Simulation summary

formula; space group; method; result
C12H9ClMnN8; #2; r2SCAN; mean spins with what they induce (Mn) 4.96 μB
Li2TlScCl6; #148; r²SCAN+rVV10; formation energy -2.09 eV/atom
Rb2W2O7; #14; r²SCAN shifted to the HSE06 gap; "onset of direct absorption at 1 per μm 4.56 eV; calculated onset above band gap 0.63 eV; onset of direct absorption at 10 per μm 4.87 eV; direct absorption at 589 nm 0.00 per μm; efficiency of an ideal solar cell 0.5 μm thick by direct absorption 0.0 %"
KCuMnCl5; #15; r²SCAN+U+rVV10; "nearest neighbours (Cu–Cl) 2.25 Å; nearest neighbours (Mn–Cl) 2.43 Å; nearest neighbours (K–Cl) 3.07 Å"